Cd2SnGeP4 (I-4), lead-on-tin substitution (Pb_Sn), 1-in-4 replacement; r2SCAN meta-GGA; computed largest spacing between adjacent energy levels near the Fermi level 0.812 eV; computed occupied-unoccupied gap 0.812 eV
Y3CuSiS7 (P63), arsenic-on-sulfur substitution (As_S) (site 2 of 3), 1-in-14 replacement; DFT-LDA; computed largest spacing between adjacent energy levels near the Fermi level 1.260 eV; computed occupied-unoccupied gap 0.000 eV
actinium oxybromide (P4/nmm); HSE06 hybrid DFT; computed largest spacing between adjacent energy levels near the Fermi level 5.498 eV; computed occupied-unoccupied gap 5.498 eV
Sr2Zn3O5 (Immm), neutral oxygen vacancy (V_O) (site 3 of 3), 50-atom supercell; HSEsol; computed largest spacing between adjacent energy levels near the Fermi level 1.376 eV; computed occupied-unoccupied gap 1.376 eV